Computed values

DFT (PBEsol) gives orthorhombic Hf3SnO8 (Pmm2, no. 25) a volume of 11 Å³ per atom.